Computed values

* 4H-silicon carbide, nearest-neighbor Be$_{\mathrm{Si}}$–S$_{\mathrm{C}}$ pair, global-minimum configuration found for each charge state: HSE06 (remark: not checked against measurements) defect relaxation volume in charge state +1 at E$_{F}$ = E$_{VBM}$ 7.2 Å3, relaxation volume for q = +1, E$_{F}$ at the CBM 7.5 Å3, slope of defect formation energy vs. (001) biaxial tensile strain, charge state +1, Fermi level at VBM -198 meV/%, strain derivative of the defect formation energy for uniaxial stress along [100] (tensile strain positive), charge state +1, E$_{F}$ at the VBM, minimum over defect orientations -107 meV/%, formation energy change per unit tensile strain under [100] uniaxial stress, highest value over orientations, q = +1, E$_{F}$ at the valence band maximum -60 meV/%
* cubic boron arsenide, P$_{\mathrm{i}}$ defect, in the lowest-energy configuration along its migration path: HSE06 (remark: a rival form or path lies close; not checked against measurements) defect relaxation volume in charge state +1 at E$_{F}$ = E$_{VBM}$ 26.5 Å3, relaxation volume for q = +1, E$_{F}$ at the CBM 25.4 Å3
* ZB indium(III) phosphide, nearest-neighbor Zr$_{\mathrm{In}}$–V$_{\mathrm{In}}$ pair, in the lowest-energy configuration along its migration path: r2SCAN (remark: this method missed its lab check) defect relaxation volume in charge state -2 at E$_{F}$ = E$_{VBM}$ -17.3 Å3, relaxation volume for q = -2, E$_{F}$ at the CBM -44.7 Å3
* theta-Al2O3 [C2/m], interstitial Pd, in the lowest form on its migration path: HSE06 (remark: not checked against measurements) relaxation volume in charge state 0 17.4 Å3
* ordered Hf$_{0.5}$Zr$_{0.5}$O$_{2}$ [Pc], nearest-neighbor F$_{\mathrm{O}}$–La$_{\mathrm{Hf}}$ pair, atomically ordered alloy, global-minimum geometry for each charge state q: r2SCAN (remark: not checked against measurements) defect relaxation volume in charge state -2 at E$_{F}$ = E$_{VBM}$ 18.6 Å3, relaxation volume for q = -2, E$_{F}$ at the CBM 14.4 Å3, slope of defect formation energy vs. (001) biaxial tensile strain, charge state -2, Fermi level at VBM -236 meV/%, strain coefficient of the formation energy for uniaxial stress along [100], tension positive, charge state q = -2, E$_{F}$ = VBM -35 meV/%
* baddeleyite-type hafnium dioxide, nearest-neighbor In$_{\mathrm{Hf}}$–Li$_{\mathrm{i}}$ pair, global-minimum configuration found for each charge state: HSEsol (remark: not checked against measurements) relaxation volume in charge state 0 5.7 Å3, formation energy sensitivity to equibiaxial tensile strain in the (001) plane for the defect with charge 0, ∂E$_{form}$/∂ε -67 meV/%, formation energy change per unit tensile strain under [100] uniaxial stress, defect charge 0 -55 meV/%
* diamond cubic silicon, nearest-neighbor Te$_{\mathrm{Si}}$–V$_{\mathrm{Si}}$ pair, global-minimum configuration found for each charge state: DD-r²SCAN (remark: the spin is unsure) relaxation volume in charge state 0 -2.9 Å3, formation energy sensitivity to equibiaxial tensile strain in the (001) plane for the defect with charge 0, ∂E$_{form}$/∂ε 23 meV/%, dE_f/dε for uniaxial stress ∥ [110] (ε > 0 in tension, q = 0, min. over orientations) -11 meV/%, highest slope of formation energy vs. tensile strain among defect orientations, uniaxial stress along [110], charge 0 32 meV/%
* zinc blende gallium(III) arsenide, Pt$_{\mathrm{Ga}}$ defect, global-minimum configuration found for each charge state: r2SCAN (remark: the spin is unsure) defect relaxation volume in charge state -1 at E$_{F}$ = E$_{VBM}$ 0.0 Å3, relaxation volume for q = -1, E$_{F}$ at the CBM -17.7 Å3, (dE_f/dε_∥)_min over orientations, (001) biaxial strain, tension positive, q = -1, E$_{F}$ = E$_{VBM}$ -38 meV/%, max. slope of formation energy vs. (001) biaxial tensile strain across orientational variants of the defect, q = -1, E$_{F}$ = VBM 19 meV/%, strain derivative of the defect formation energy for uniaxial stress along [110] (tensile strain positive), charge state -1, E$_{F}$ at the VBM, minimum over defect orientations -57 meV/%, formation energy change per unit tensile strain under [110] uniaxial stress, highest value over orientations, q = -1, E$_{F}$ at the valence band maximum 19 meV/%
* CuAu-type In$_{0.5}$Ga$_{0.5}$As, nearest-neighbor S$_{\mathrm{As}}$–V$_{\mathrm{Ga}}$ pair, atomically ordered alloy, global-minimum geometry for each charge state q: DD-r²SCAN (remark: not checked against measurements) relaxation volume in charge state 0 -10.4 Å3, formation energy sensitivity to equibiaxial tensile strain in the (001) plane for the defect with charge 0, ∂E$_{form}$/∂ε 2 meV/%, minimum strain derivative of the defect formation energy over orientations, uniaxial tension along [100] of the tetragonal cell, charge state 0 -27 meV/%, strain coefficient of the formation energy (tension positive) for uniaxial loading along [100] of the tetragonal cell with free lateral relaxation, most positive over orientations, charge 0 30 meV/%
* zircon-type ZrSiO$_{4}$, As$_{\mathrm{i}}$ defect, in the lowest-energy configuration along its migration path: HSE06 (remark: a rival form or path lies close; not checked against measurements) defect relaxation volume in charge state +3 at E$_{F}$ = E$_{VBM}$ 17.7 Å3, relaxation volume for q = +3, E$_{F}$ at the CBM 30.9 Å3
* β-gallia [C2/m], nearest-neighbor N$_{\mathrm{O}}$–S$_{\mathrm{O}}$ pair, global-minimum configuration found for each charge state: r2SCAN (remark: not checked against measurements) defect relaxation volume in charge state +1 at E$_{F}$ = E$_{VBM}$ 12.5 Å3, relaxation volume for q = +1, E$_{F}$ at the CBM 19.7 Å3, slope of defect formation energy vs. (001) biaxial tensile strain, charge state +1, Fermi level at VBM -318 meV/%, strain coefficient of the formation energy for uniaxial stress along [100], tension positive, charge state q = +1, E$_{F}$ = VBM -108 meV/%
* diamond-cubic Ge [Fd-3m], Si on Ge's site next to interstitial H, in its lowest form at each charge: r2SCAN defect relaxation volume in charge state -1 at E$_{F}$ = E$_{VBM}$ 0.4 Å3, relaxation volume for q = -1, E$_{F}$ at the CBM -7.0 Å3, slope of defect formation energy vs. (001) biaxial tensile strain, charge state -1, Fermi level at VBM -3 meV/%, strain derivative of the defect formation energy for uniaxial stress along [110] (tensile strain positive), charge state -1, E$_{F}$ at the VBM, minimum over defect orientations -7 meV/%, formation energy change per unit tensile strain under [110] uniaxial stress, highest value over orientations, q = -1, E$_{F}$ at the valence band maximum 5 meV/%
* wurtzite zinc(II) oxide [P6$_{3}$mc], Cd$_{\mathrm{Zn}}$ defect, global-minimum configuration found for each charge state: r2SCAN (remark: not checked against measurements) relaxation volume in charge state 0 7.5 Å3, formation energy sensitivity to equibiaxial tensile strain in the (001) plane for the defect with charge 0, ∂E$_{form}$/∂ε -75 meV/%, formation energy change per unit tensile strain under [100] uniaxial stress, defect charge 0 -20 meV/%
* W [Im-3m], Au on W's site next to a vacancy of W, in the lowest form on its migration path: PBEsol (remark: this method missed its lab check) Ω$_{rel}$ -5.0 Å3
* rutile stannic oxide, nearest-neighbor In$_{\mathrm{Sn}}$–In$_{\mathrm{Sn}}$ pair, global-minimum configuration found for each charge state: DD-r²SCAN (remark: not checked against measurements) defect relaxation volume in charge state -1 at E$_{F}$ = E$_{VBM}$ 9.7 Å3, relaxation volume for q = -1, E$_{F}$ at the CBM 1.1 Å3
* cubic scandium(III) oxide [Ia$\bar{3}$], nearest-neighbor F$_{\mathrm{O}}$–F$_{\mathrm{O}}$ pair, global-minimum configuration found for each charge state: HSE06 (remark: not checked against measurements) defect relaxation volume in charge state -1 at E$_{F}$ = E$_{VBM}$ 7.7 Å3, relaxation volume for q = -1, E$_{F}$ at the CBM 6.4 Å3
* anatase (titania), Pd$_{\mathrm{i}}$ defect, in the lowest-energy configuration along its migration path: PBEsol (remark: not checked against measurements) defect relaxation volume in charge state +2 at E$_{F}$ = E$_{VBM}$ 9.7 Å3, relaxation volume for q = +2, E$_{F}$ at the CBM 7.3 Å3
* 2H-aluminum nitride, nearest-neighbor Li$_{\mathrm{Al}}$–Si$_{\mathrm{Al}}$ pair, global-minimum configuration found for each charge state: r2SCAN (remark: not checked against measurements) relaxation volume in charge state 0 -0.7 Å3, formation energy sensitivity to equibiaxial tensile strain in the (001) plane for the defect with charge 0, ∂E$_{form}$/∂ε -48 meV/%, dE_f/dε for uniaxial stress ∥ [100] (ε > 0 in tension, q = 0, min. over orientations) -28 meV/%, highest slope of formation energy vs. tensile strain among defect orientations, uniaxial stress along [100], charge 0 -11 meV/%
* Ta [P42/mnm], interstitial He, another low site, He next to 4 Ta, 1.83 Å from the nearest ideal Ta site: r2SCAN (remark: rough, from a coarse k-mesh) Ω$_{rel}$ 5.2 Å3
* alpha-quartz SiO2 [P3221], Zr on Si's site next to a vacancy of Si, in its lowest form at each charge: DD-r²SCAN (remark: depends on the cell's size; not checked against measurements) defect relaxation volume in charge state -1 at E$_{F}$ = E$_{VBM}$ 8.7 Å3, relaxation volume for q = -1, E$_{F}$ at the CBM -12.0 Å3
* monoclinic zirconium oxide, nearest-neighbor Ge$_{\mathrm{Zr}}$–Ta$_{\mathrm{Zr}}$ pair, global-minimum configuration found for each charge state: HSE06 (remark: not checked against measurements) defect relaxation volume in charge state +1 at E$_{F}$ = E$_{VBM}$ -7.8 Å3, relaxation volume for q = +1, E$_{F}$ at the CBM -8.4 Å3, slope of defect formation energy vs. (001) biaxial tensile strain, charge state +1, Fermi level at VBM 307 meV/%, strain coefficient of the formation energy for uniaxial stress along [100], tension positive, charge state q = +1, E$_{F}$ = VBM 98 meV/%
* c-indium sesquioxide, nearest-neighbor C$_{\mathrm{O}}$–Mo$_{\mathrm{In}}$ pair, global-minimum configuration found for each charge state: r2SCAN (remark: not checked against measurements) defect relaxation volume in charge state +1 at E$_{F}$ = E$_{VBM}$ -1.5 Å3, relaxation volume for q = +1, E$_{F}$ at the CBM 3.9 Å3, (dE_f/dε_∥)_min over orientations, (001) biaxial strain, tension positive, q = +1, E$_{F}$ = E$_{VBM}$ 12 meV/%, max. slope of formation energy vs. (001) biaxial tensile strain across orientational variants of the defect, q = +1, E$_{F}$ = VBM 21 meV/%, strain derivative of the defect formation energy for uniaxial stress along [110] (tensile strain positive), charge state +1, E$_{F}$ at the VBM, minimum over defect orientations -19 meV/%, formation energy change per unit tensile strain under [110] uniaxial stress, highest value over orientations, q = +1, E$_{F}$ at the valence band maximum 28 meV/%
* rhombohedral perovskite lanthanum aluminum oxide, Ge$_{\mathrm{i}}$ defect, in the lowest-energy configuration along its migration path: HSE06 (remark: rough, as the host's stress is far from linear; depends on the cell's size; a rival form or path lies close; not checked against measurements) relaxation volume in charge state 0 26.9 Å3
* wurtzite GaN [P63mc], Li on Ga's site next to Si on Ga's site, in its lowest form at each charge: r2SCAN (remark: not checked against measurements) defect relaxation volume in charge state -1 at E$_{F}$ = E$_{VBM}$ -4.7 Å3, relaxation volume for q = -1, E$_{F}$ at the CBM -10.5 Å3, slope of defect formation energy vs. (001) biaxial tensile strain, charge state -1, Fermi level at VBM 117 meV/%, strain derivative of the defect formation energy for uniaxial stress along [100] (tensile strain positive), charge state -1, E$_{F}$ at the VBM, minimum over defect orientations 39 meV/%, formation energy change per unit tensile strain under [100] uniaxial stress, highest value over orientations, q = -1, E$_{F}$ at the valence band maximum 40 meV/%
* c-boron nitride, nearest-neighbor Be$_{\mathrm{B}}$–C$_{\mathrm{N}}$ pair, global-minimum configuration found for each charge state: HSE06 (remark: not checked against measurements) relaxation volume in charge state 0 4.9 Å3, formation energy sensitivity to equibiaxial tensile strain in the (001) plane for the defect with charge 0, ∂E$_{form}$/∂ε -194 meV/%, dE_f/dε for uniaxial stress ∥ [110] (ε > 0 in tension, q = 0, min. over orientations) -127 meV/%, highest slope of formation energy vs. tensile strain among defect orientations, uniaxial stress along [110], charge 0 -68 meV/%
* ruthenium oxide [P4$_{2}$/mnm], migration of the carbon interstitial, rate-limiting transition state for 3D diffusion, C adjacent to 2 O: r2SCAN (remark: run without spin, though r2SCAN would give the crystal moments; rough, from a coarse k-mesh) Ω$_{rel}$ 12.0 Å3
* argutite (germanium oxide), Cr$_{\mathrm{i}}$ defect, in the lowest-energy configuration along its migration path: PBEsol (remark: a rival form or path lies close; not checked against measurements) defect relaxation volume in charge state +3 at E$_{F}$ = E$_{VBM}$ 18.9 Å3, relaxation volume for q = +3, E$_{F}$ at the CBM 43.7 Å3
* Ti$_{2}$CN [I4$_{1}$/amd], Cl$_{\mathrm{i}}$ defect, another low site, Cl takes a site of N and pushes that atom out, Cl next to 6 Ti and 7 C and 4 N, one N atom moved from its own site to a site of C, host C displaced off the lattice sites, 0.03 Å from the nearest ideal N site: r2SCAN (remark: rough, from a coarse k-mesh) Ω$_{rel}$ 22.2 Å3
* alpha-beryllia, Pt$_{\mathrm{i}}$ defect, in the lowest-energy configuration along its migration path: r2SCAN (remark: a rival form or path lies close; not checked against measurements) relaxation volume in charge state 0 25.8 Å3
* Al8Mo3 [C2/m], interstitial C next to a vacancy of Al, vacancy on the 4i Al site whose nearest neighbor is Al at 2.68 Å, cell with β = 101°: r2SCAN relaxation volume in a 220-site supercell 0.4 Å3, minimum interatomic distance between the defect atom and Al 1.98 Å, d(C–vac) 1.70 Å
* zinc-blende GaP [F-43m], As on P's site next to a vacancy of P, in the lowest form on its migration path: PBEsol (remark: a rival form or path lies close; not checked against measurements) defect relaxation volume in charge state -1 at E$_{F}$ = E$_{VBM}$ -18.2 Å3, relaxation volume for q = -1, E$_{F}$ at the CBM -14.8 Å3
* carbon [Fd$\bar{3}$m], nearest-neighbor Sn$_{\mathrm{C}}$–H$_{\mathrm{i}}$ pair, global-minimum configuration found for each charge state: HSE06 (remark: the pair may not be bound) relaxation volume in charge state 0 21.1 Å3, lower bound over defect orientations of the formation energy change per unit tensile biaxial strain in the (001) plane, defect charge 0 -1162 meV/%, maximum dE_f/dε over defect orientations for biaxial tensile strain in the (001) plane, charge state 0 -948 meV/%, dE_f/dε for uniaxial stress ∥ [110] (ε > 0 in tension, q = 0, min. over orientations) -681 meV/%, highest slope of formation energy vs. tensile strain among defect orientations, uniaxial stress along [110], charge 0 -469 meV/%